Computed values

crystal; system; theory; remark; result
clean Ru(0001) surface; "reaction Hacac → C5H7O2* + H* (by C-H scission; Hacac = acetylacetone (enol)), simulation cell cross-section 1.01 nm²"; rev-vdW-DF2//r2SCAN+rVV10; not checked against measurements; adsorbed-product state energy with respect to the isolated reactants (with annealing of the surface) -2.44 eV
amorphous InGaZnO₄ cooled from the melt at 3 K/ps; "O atom (bonded to 1 In, 2 Ga and 1 Zn; 2.71 Å from the defect) at an O vacancy holding one H (charge -1; as H on metal; the missing O was bonded to 1 In, 1 Ga and 2 Zn; nearest metals Ga at 1.7 Å, Zn at 1.9 Å, In at 2.4 Å, Zn at 2.5 Å and Ga at 3.5 Å)"; HSE06 on r2SCAN geometries; "such values missed their lab check; a learned potential made the glass; it may ionize in a larger cell; metals trap two of the electrons, and in HSE06 such forms are almost never as stable as charge +1"; ¹⁷O NMR quadrupolar coupling parameter C_Q -4.35 MHz